Calculated properties

## Nb4Cr2Al3C3 (C2/c)
DFT-r2SCAN results
PDOS(E_F) of niobium 4d orbitals per eV per atom of Nb: 0.49
PDOS(E_F) of chromium 3d orbitals per eV per atom of Cr: 0.75
PDOS(E_F) of aluminum 3p orbitals per eV per atom of Al: 0.10
PDOS(E_F) of carbon 2p orbitals per eV per atom of C: 0.071

## MnPd9In2 (P4/mmm)
DFT-r2SCAN results
PDOS(E_F) of manganese 3d orbitals per eV per atom of Mn: 0.20
PDOS(E_F) of palladium 4d orbitals per eV per atom of Pd: 0.68
PDOS(E_F) of indium 5s orbitals per eV per atom of In: 0.15
PDOS(E_F) of indium 5p orbitals per eV per atom of In: 0.14

## Hf5Mn4Co (P4/mmm)
DFT-r2SCAN results
PDOS(E_F) of hafnium 5d orbitals per eV per atom of Hf: 0.55
PDOS(E_F) of manganese 3d orbitals per eV per atom of Mn: 0.90
PDOS(E_F) of cobalt 3d orbitals per eV per atom of Co: 0.21

## Ta3Cr (P4/mmm)
DFT-r2SCAN results
PDOS(E_F) of tantalum 5d orbitals per eV per atom of Ta: 0.82
PDOS(E_F) of chromium 3d orbitals per eV per atom of Cr: 1.09

## Pd6Ag5Ga (Immm)
DFT-r2SCAN results
PDOS(E_F) of palladium 4d orbitals per eV per atom of Pd: 0.18
PDOS(E_F) of silver 4d orbitals per eV per atom of Ag: 0.051
PDOS(E_F) of gallium 4s orbitals per eV per atom of Ga: 0.074
PDOS(E_F) of gallium 4p orbitals per eV per atom of Ga: 0.30

## TiV3Fe4 (P4/mmm)
DFT-r2SCAN results
PDOS(E_F) of titanium 3d orbitals per eV per atom of Ti: 0.50
PDOS(E_F) of vanadium 3d orbitals per eV per atom of V: 0.76
PDOS(E_F) of iron 3d orbitals per eV per atom of Fe: 0.59

## Mo2SiP (Imm2)
DFT-r2SCAN results
PDOS(E_F) of molybdenum 4d orbitals per eV per atom of Mo: 0.85
PDOS(E_F) of silicon 3p orbitals per eV per atom of Si: 0.13
PDOS(E_F) of phosphorus 3p orbitals per eV per atom of P: 0.13

## Sc4AuIn3 (P4/mmm)
DFT-r2SCAN results
PDOS(E_F) of scandium 3d orbitals per eV per atom of Sc: 0.97
PDOS(E_F) of gold 5d orbitals per eV per atom of Au: 0.10
PDOS(E_F) of indium 5s orbitals per eV per atom of In: 0.027
PDOS(E_F) of indium 5p orbitals per eV per atom of In: 0.21

## ZrMoP (P-62m)
DFT-r2SCAN results
PDOS(E_F) of zirconium 4d orbitals per eV per atom of Zr: 0.24
PDOS(E_F) of molybdenum 4d orbitals per eV per atom of Mo: 0.77
PDOS(E_F) of phosphorus 3p orbitals per eV per atom of P: 0.079

## Mg2Rh4Zn3 (C2/m)
DFT-r2SCAN results
PDOS(E_F) of rhodium 4d orbitals per eV per atom of Rh: 0.72
PDOS(E_F) of zinc 3d orbitals per eV per atom of Zn: 0.012

## Sc4Ga3Sn (Pmm2)
DFT-r2SCAN results
PDOS(E_F) of scandium 3d orbitals per eV per atom of Sc: 1.17
PDOS(E_F) of gallium 4s orbitals per eV per atom of Ga: 0.012
PDOS(E_F) of gallium 4p orbitals per eV per atom of Ga: 0.35
PDOS(E_F) of tin 5s orbitals per eV per atom of Sn: 0.009
PDOS(E_F) of tin 5p orbitals per eV per atom of Sn: 0.21

## Ti4MoC5 (R-3m)
DFT-r2SCAN results
PDOS(E_F) of titanium 3d orbitals per eV per atom of Ti: 0.22
PDOS(E_F) of molybdenum 4d orbitals per eV per atom of Mo: 0.53
PDOS(E_F) of carbon 2p orbitals per eV per atom of C: 0.13